First-principles data

At the transition-state theory on optB88-vdW//r²SCAN+rVV10 (no better than guessing on published processes) level, the initial uptake of bis(2,4-dimethylpentadienyl)ruthenium with no inhibitor on Si(100)-(2×1), with one H on each dimer atom versus amorphous SiO2 with 4.1 OH per nm² (precursor at 10 Pa) (remark: r2SCAN+rVV10 missed its lab check on sticking probabilities; first steps on ideal surfaces, not a film's selectivity; one patch of a glass that a learned potential made; the slab has a lower form; this approach missed its lab check on selectivity; uptake on H-terminated Si may be too low; uptake on SiO2 is rough) shows a log10 of the ratio of the uptake rate on H-terminated Si to that on SiO2 at 250 °C of -8.2 and a log10 of the ratio of the uptake rate on H-terminated Si to that on SiO2 at 350 °C of -7.7.